Computed values

* W (space group Im-3m), jump of one solute Ru atom into a neighboring W vacancy, 2.74 Å jump with fractional vector 0.5, 0.5, 0.5: LAK + a wind-force scattering model (remark: the same calculation in r2SCAN missed its lab check; its sign is often wrong in transition metals) electron-wind coefficient K, the wind's effective charge times the resistivity (negative if pushed along the electron flow) (current along the jump) -413 μΩ cm
* TiSi (titanium monosilicide) (space group Pnma), hop of a host Si atom into an adjacent Si vacancy, hop length 3.42 Å, hop vector (0.5, 0, -0.21) in units of the lattice vectors a, b, c: LAK + a wind-force scattering model (remark: the same calculation in r2SCAN missed its lab check; may be far off, as the crystal has few carriers; its sign is often wrong in transition metals) electron-wind coefficient K, the wind's effective charge times the resistivity (negative if pushed along the electron flow) (current along the jump) 100 μΩ cm
* Ta$_2$Si (ditantalum silicide) (space group I4/mcm), hop of a host Ta atom into an adjacent Ta vacancy, hop length 3.23 Å, hop vector (0, -0.33, 0.5) in units of the lattice vectors a, b, c: r2SCAN + a wind-force scattering model (remark: this method missed its lab check; its sign is often wrong in transition metals) electron-wind coefficient K, the wind's effective charge times the resistivity (negative if pushed along the electron flow) (current along the jump) -97 μΩ cm, electron-wind coefficient K, the wind's effective charge times the resistivity (negative if pushed along the electron flow) (current along c) -218 μΩ cm, electron-wind coefficient K, the wind's effective charge times the resistivity (negative if pushed along the electron flow) (current across c) 92 μΩ cm
* Ni2Si (space group Pnma), jump of one host Si atom into a neighboring Si vacancy, 3.11 Å jump with fractional vector -0.5, 0, 0.27: RPBE + a wind-force scattering model (remark: the same calculation in r2SCAN missed its lab check; may depend on the cell's size; its sign is often wrong in transition metals) electron-wind coefficient K, the wind's effective charge times the resistivity (negative if pushed along the electron flow) (current along the jump) 113 μΩ cm
* Ag (elemental silver) (space group Fm-3m), impurity-diffusion jump of one tin atom into a neighboring silver vacancy, hop length 2.9 Å, hop vector (0, 0.5, 0.5) in units of the lattice vectors a, b, c: RPBE + a wind-force scattering model (remark: the same calculation in r2SCAN missed its lab check) electron-wind coefficient K, the wind's effective charge times the resistivity (negative if pushed along the electron flow) (current along the jump) -461 μΩ cm
* Ru (ruthenium metal) (space group P6$_3$/mmc), impurity-diffusion jump of one aluminum atom into a neighboring ruthenium vacancy, hop length 2.7 Å, hop vector (1, 1, 0) in units of the lattice vectors a, b, c: r2SCAN + a wind-force scattering model (remark: this method missed its lab check; its sign is often wrong in transition metals) electron-wind coefficient K, the wind's effective charge times the resistivity (negative if pushed along the electron flow) (current along the jump) 67 μΩ cm
* Ni$_5$Al$_3$ (space group Cmmm), hop of a host Ni atom into an adjacent Ni vacancy, Ni(2a) → Ni(4e) jump, distance 2.47 Å, fractional displacement (0.25, 0.25, 0), cell with a < b: LAK + a wind-force scattering model (remark: the same calculation in r2SCAN missed its lab check; its sign is often wrong in transition metals) electron-wind coefficient K, the wind's effective charge times the resistivity (negative if pushed along the electron flow) (current along the jump) -214 μΩ cm
* Rh2Si (space group Pnma), jump of one host Si atom into a neighboring Si vacancy, 3.5 Å jump with fractional vector 0.45, -0.5, 0.21: r2SCAN + a wind-force scattering model (remark: this method missed its lab check; its sign is often wrong in transition metals) electron-wind coefficient K, the wind's effective charge times the resistivity (negative if pushed along the electron flow) (current along the jump) 100 μΩ cm, electron-wind coefficient K, the wind's effective charge times the resistivity (negative if pushed along the electron flow) (current along a) 107 μΩ cm, electron-wind coefficient K, the wind's effective charge times the resistivity (negative if pushed along the electron flow) (current along b) 149 μΩ cm, electron-wind coefficient K, the wind's effective charge times the resistivity (negative if pushed along the electron flow) (current along c) 9 μΩ cm
* Rh (metallic rhodium) (space group Fm-3m), impurity-diffusion jump of one aluminum atom into a neighboring rhodium vacancy, hop length 2.69 Å, hop vector (0, 0.5, 0.5) in units of the lattice vectors a, b, c: RPBE + a wind-force scattering model (remark: the same calculation in r2SCAN missed its lab check; its sign is often wrong in transition metals) electron-wind coefficient K, the wind's effective charge times the resistivity (negative if pushed along the electron flow) (current along the jump) 52 μΩ cm
* TaSi$_2$ (tantalum disilicide) (space group P6$_2$22), hop of a host Ta atom into an adjacent Ta vacancy, hop length 3.24 Å, hop vector (0.5, 0, -0.33) in units of the lattice vectors a, b, c: LAK + a wind-force scattering model (remark: the same calculation in r2SCAN missed its lab check; its sign is often wrong in transition metals) electron-wind coefficient K, the wind's effective charge times the resistivity (negative if pushed along the electron flow) (current along the jump) -381 μΩ cm
* Ni$_2$Al$_3$ (space group P-3m1), hop of a host Ni atom into an adjacent Ni vacancy, hop length 4.01 Å, hop vector (1, 1, 0) in units of the lattice vectors a, b, c: r2SCAN + a wind-force scattering model (remark: this method missed its lab check; its sign is often wrong in transition metals; the jump passes through an intermediate minimum) electron-wind coefficient K, the wind's effective charge times the resistivity (negative if pushed along the electron flow) (current along the jump) -356 μΩ cm
* Au (space group Fm-3m), jump of one solute Fe atom into a neighboring Au vacancy, 2.92 Å jump with fractional vector 0, 0.5, 0.5: PBEsol + a wind-force scattering model (remark: the same calculation in r2SCAN missed its lab check; the functionals differ widely) electron-wind coefficient K, the wind's effective charge times the resistivity (negative if pushed along the electron flow) (current along the jump) -246 μΩ cm
* HfSi (space group Pnma), jump of one host Si atom into a neighboring Si vacancy, 3.63 Å jump with fractional vector 0.5, 0, -0.22: r2SCAN + a wind-force scattering model (remark: this method missed its lab check; its sign is often wrong in transition metals) electron-wind coefficient K, the wind's effective charge times the resistivity (negative if pushed along the electron flow) (current along the jump) 107 μΩ cm, electron-wind coefficient K, the wind's effective charge times the resistivity (negative if pushed along the electron flow) (current along a) 51 μΩ cm
* Al$_6$Re (space group Cmcm), hop of a host Al atom into an adjacent Al vacancy, Al(8e) → equivalent Al(8e), d = 2.66 Å, jump vector (0.35, 0, 0) in units of a, b, c: LAK + a wind-force scattering model (remark: the same calculation in r2SCAN missed its lab check; its sign is often wrong in transition metals) electron-wind coefficient K, the wind's effective charge times the resistivity (negative if pushed along the electron flow) (current along the jump) 72 μΩ cm
* Ru$_2$Si (space group Pnma), hop of a host Ru atom into an adjacent Ru vacancy, 2.69 Å hop, Δr = (-0.5, 0, -0.08) in fractional coordinates, from the Ru 4c site (NN Si, 2.45 Å) to a symmetry-equivalent site: RPBE + a wind-force scattering model (remark: the same calculation in r2SCAN missed its lab check; its sign is often wrong in transition metals) electron-wind coefficient K, the wind's effective charge times the resistivity (negative if pushed along the electron flow) (current along the jump) 374 μΩ cm
* LiAl (lithium aluminide) (space group Fd-3m), hop of a host Li atom into an adjacent Li vacancy, hop length 2.75 Å, hop vector (-0.25, 0.25, 0.25) in units of the lattice vectors a, b, c: LAK + a wind-force scattering model (remark: the same calculation in r2SCAN missed its lab check; may be far off, as the crystal has few carriers; the calculated sign isn't robust) electron-wind coefficient K, the wind's effective charge times the resistivity (negative if pushed along the electron flow) (current along the jump) -23 μΩ cm
* ScAl (space group Pm-3m), jump of one host Al atom into a neighboring Al vacancy, 3.37 Å jump with fractional vector 1, 0, 0: RPBE + a wind-force scattering model (remark: the same calculation in r2SCAN missed its lab check; the scattering model may not suit this case; may depend on the cell's size; the crystal distorts easily, so it may depend on the cell; its sign is often wrong in transition metals) electron-wind coefficient K, the wind's effective charge times the resistivity (negative if pushed along the electron flow) (current along the jump) 109 μΩ cm
* Ta (tantalum metal) (space group Im-3m), impurity-diffusion jump of one palladium atom into a neighboring tantalum vacancy, hop length 2.86 Å, hop vector (0.5, 0.5, 0.5) in units of the lattice vectors a, b, c: PBEsol + a wind-force scattering model (remark: the same calculation in r2SCAN missed its lab check; its sign is often wrong in transition metals) electron-wind coefficient K, the wind's effective charge times the resistivity (negative if pushed along the electron flow) (current along the jump) 42 μΩ cm
* NbSi$_2$ (niobium disilicide) (space group P6$_2$22), hop of a host Si atom into an adjacent Si vacancy, hop length 2.84 Å, hop vector (0.32, -0.37, 0) in units of the lattice vectors a, b, c: r2SCAN + a wind-force scattering model (remark: this method missed its lab check; the calculated sign isn't robust; its sign is often wrong in transition metals) electron-wind coefficient K, the wind's effective charge times the resistivity (negative if pushed along the electron flow) (current along the jump) -27 μΩ cm
* YSi (yttrium monosilicide) (space group Cmcm), hop of a host Si atom into an adjacent Si vacancy, hop length 2.5 Å, hop vector (0, -0.15, -0.5) in units of the lattice vectors a, b, c: r2SCAN + a wind-force scattering model (remark: this method missed its lab check; not relaxed in its magnetic state; its sign is often wrong in transition metals) electron-wind coefficient K, the wind's effective charge times the resistivity (negative if pushed along the electron flow) (current along the jump) 30 μΩ cm, electron-wind coefficient K, the wind's effective charge times the resistivity (negative if pushed along the electron flow) (current along b) -24 μΩ cm, electron-wind coefficient K, the wind's effective charge times the resistivity (negative if pushed along the electron flow) (current along c) 67 μΩ cm
* Al (aluminum) (space group Fm-3m), impurity-diffusion jump of one gallium atom into a neighboring aluminum vacancy, hop length 2.83 Å, hop vector (0, 0.5, 0.5) in units of the lattice vectors a, b, c: RPBE + a wind-force scattering model (remark: the same calculation in r2SCAN missed its lab check) electron-wind coefficient K, the wind's effective charge times the resistivity (negative if pushed along the electron flow) (current along the jump) -149 μΩ cm
* Al$_3$Lu (space group Pm-3m), hop of a host Lu atom into an adjacent Lu vacancy, hop length 4.16 Å, hop vector (1, 0, 0) in units of the lattice vectors a, b, c: RPBE + a wind-force scattering model (remark: the same calculation in r2SCAN missed its lab check; another atom leaves its site on the way; its sign is often wrong in transition metals) electron-wind coefficient K, the wind's effective charge times the resistivity (negative if pushed along the electron flow) (current along the jump) -211 μΩ cm
* RhSi (rhodium silicide) (space group Pnma), hop of a host Rh atom into an adjacent Rh vacancy, hop length 2.84 Å, hop vector (-0.5, 0, -0.1) in units of the lattice vectors a, b, c: r2SCAN + a wind-force scattering model (remark: this method missed its lab check; may be far off, as the crystal has few carriers; the calculated sign isn't robust; its sign is often wrong in transition metals) electron-wind coefficient K, the wind's effective charge times the resistivity (negative if pushed along the electron flow) (current along the jump) -13 μΩ cm, electron-wind coefficient K, the wind's effective charge times the resistivity (negative if pushed along the electron flow) (current along a) -90 μΩ cm
* Al$_3$Zr (zirconium trialuminide) (space group I4/mmm), hop of a host Al atom into an adjacent Al vacancy, tI16 Al3Zr-type cell, Al on 4d to an equivalent Al position, separation 2.83 Å, jump vector (-0.5, -0.5, 0) in units of the lattice vectors: PBEsol + a wind-force scattering model (remark: the same calculation in r2SCAN missed its lab check; its sign is often wrong in transition metals) electron-wind coefficient K, the wind's effective charge times the resistivity (negative if pushed along the electron flow) (current along the jump) -47 μΩ cm
* Cu$_2$Al$_3$ (space group P-3m1), hop of a host Cu atom into an adjacent Cu vacancy, hop length 2.85 Å, hop vector (0.33, 0.67, 0.32) in units of the lattice vectors a, b, c: RPBE + a wind-force scattering model (remark: the same calculation in r2SCAN missed its lab check; another atom leaves its site on the way; the jump passes through an intermediate minimum) electron-wind coefficient K, the wind's effective charge times the resistivity (negative if pushed along the electron flow) (current along the jump) -118 μΩ cm
* HfAl (space group Cmcm), hop of a host Hf atom into an adjacent Hf vacancy, hop length 3.28 Å, hop vector (0.5, 0.17, 0.5) in units of the lattice vectors a, b, c: PBEsol + a wind-force scattering model (remark: the same calculation in r2SCAN missed its lab check; its sign is often wrong in transition metals) electron-wind coefficient K, the wind's effective charge times the resistivity (negative if pushed along the electron flow) (current along the jump) 91 μΩ cm
* Ir (iridium) (space group Fm-3m), impurity-diffusion jump of one tungsten atom into a neighboring iridium vacancy, hop length 2.72 Å, hop vector (0, 0.5, 0.5) in units of the lattice vectors a, b, c: RPBE + a wind-force scattering model (remark: the same calculation in r2SCAN missed its lab check; its sign is often wrong in transition metals) electron-wind coefficient K, the wind's effective charge times the resistivity (negative if pushed along the electron flow) (current along the jump) 165 μΩ cm
* Al$_5$W (space group P6$_3$22), hop of a host Al atom into an adjacent Al vacancy, Al(2d) → Al(6g), d = 2.74 Å, Δr = (0, -0.33, 0.25) in fractional coordinates: RPBE + a wind-force scattering model (remark: the same calculation in r2SCAN missed its lab check; the calculated sign isn't robust; its sign is often wrong in transition metals) electron-wind coefficient K, the wind's effective charge times the resistivity (negative if pushed along the electron flow) (current along the jump) -2 μΩ cm
* OsAl (space group Pm-3m), hop of a host Os atom into an adjacent Os vacancy, hop length 3 Å, hop vector (1, 0, 0) in units of the lattice vectors a, b, c: RPBE + a wind-force scattering model (remark: the same calculation in r2SCAN missed its lab check; its sign is often wrong in transition metals) electron-wind coefficient K, the wind's effective charge times the resistivity (negative if pushed along the electron flow) (current along the jump) -94 μΩ cm
* W$_5$Si$_3$ (pentatungsten trisilicide) (space group I4/mcm), hop of a host W atom into an adjacent W vacancy, W(16k) → W(4b) hop, distance 3.02 Å, jump vector (0.08, 0.28, -0.25) in fractional coordinates: LAK + a wind-force scattering model (remark: the same calculation in r2SCAN missed its lab check; its sign is often wrong in transition metals) electron-wind coefficient K, the wind's effective charge times the resistivity (negative if pushed along the electron flow) (current along the jump) -112 μΩ cm
* Al$_2$Ti (space group Cmmm), hop of a host Ti atom into an adjacent Ti vacancy, atomic jump of 2.99 Å, displacement (0.5, 0.19, 0) in units of the cell vectors, b longer than a: r2SCAN + a wind-force scattering model (remark: this method missed its lab check; rough, as the atom's moment jumps along the path; not relaxed in its magnetic state; its sign is often wrong in transition metals) electron-wind coefficient K, the wind's effective charge times the resistivity (negative if pushed along the electron flow) (current along the jump) -27 μΩ cm, electron-wind coefficient K, the wind's effective charge times the resistivity (negative if pushed along the electron flow) (current along a) -111 μΩ cm, electron-wind coefficient K, the wind's effective charge times the resistivity (negative if pushed along the electron flow) (current along b) 35 μΩ cm
* ZrSi$_2$ (zirconium disilicide) (space group Cmcm), hop of a host Si atom into an adjacent Si vacancy, jump distance 3.47 Å, (Δx, Δy, Δz) = (0, 0.2, -0.5) fractional, start: Si on 4c, d$_{NN}$(Si-Si) = 2.39 Å, end: Si on 4c, d$_{NN}$(Si-Si) = 2.60 Å: PBEsol + a wind-force scattering model (remark: the same calculation in r2SCAN missed its lab check; the scattering model may not suit this case; its sign is often wrong in transition metals) electron-wind coefficient K, the wind's effective charge times the resistivity (negative if pushed along the electron flow) (current along the jump) -26 μΩ cm